DFT results

| Compound | Theory | Result |
|---|---|---|
| Σ3(112) GB of Mo with C_i at site 3 and S_Mo at the tight site (2× cell) | DFT-r2SCAN | per-defect segregation energy -0.945 eV; grain boundary energy -0.564 J m-2; excess volume Vex 0.675 Å; GB resistance-area product (RA) 1.092 fΩ m² |
| (10-11) GB in ruthenium decorated with O in void 1, in a supercell 2 times the size of the base cell | PET-MAD (a learned potential) | per-defect segregation energy -0.893 eV; grain boundary energy -0.144 J m-2; excess volume Vex 0.304 Å |
| Se substituting for Si in plane 1 (site 1, 4 Si neighbors) at the a-Ti0.50Si0.50/Si interface, sample 20 | r2SCAN (VASP, relaxed) | segregation energy with respect to a bulk site -0.977 eV; change in n-type Schottky barrier height -0.354 eV; volume increase due to the dopant 1.81 Å³ |
| a Σ11(113) grain boundary in Rh with H in hole 1, in a 2-fold cell | PET-MAD (a learned potential) | per-defect segregation energy -0.194 eV; grain boundary energy 0.302 J m-2; excess volume Vex 0.188 Å |